First-principles data

the reaction Nb(CH3)3Cl2* + Si* → Nb(CH3)3Cl* + SiCl* on Si-terminated NbSi2(10-12) by RPBE//rev-vdW-DF2 (remark: this method puts whole depositions too far uphill) => reaction energy with each species adsorbed separately -0.93 eV
clean tungsten (110) surface, reaction C4H7O* → C3H7* + CO* at a full inhibitor layer of butanoic acid (bound by nPrCOOH → C4H7O* + O* + ½ H2; 4.0 per nm²), 1.48 nm² supercell by transition-state theory on r²SCAN+rVV10 (remark: this method missed its lab check on layers' densities and losses; the products may lie far above their lowest places) => log10 of the reverse rate constant in s⁻¹ at 250 °C 12.3
gaseous GaMe2(OtBu), name: (tert-butoxo)dimethylgallium by PBE0-D3(BJ)//ωB97X-D3(BJ) (remark: not checked against measurements; the ion is at best metastable) => electron affinity (adiabatic) 0.06 eV, vertical detachment energy (VDE) of the anion 1.02 eV
clean molybdenum (110) surface, reaction HfCp(OMe)3 → C8H13HfO3* + H* (by C-H scission; HfCp(OMe)3 = (cyclopentadienyl)trimethoxohafnium), surface cell area 1.12 nm², p = 10 Pa by transition-state theory on rev-vdW-DF2//r²SCAN+rVV10 (remark: this method missed its lab check on sticking probabilities) => log10 of the site-normalised net rate (s⁻¹) at 150 °C, parallel reactions not considered 4.1, log10 of the site-normalised net rate (s⁻¹) at 250 °C, parallel reactions not considered 4.1, log10 of the site-normalised net rate (s⁻¹) at 350 °C, parallel reactions not considered 4.1, log10 of the site-normalised net rate (s⁻¹) at 450 °C, parallel reactions not considered 4.0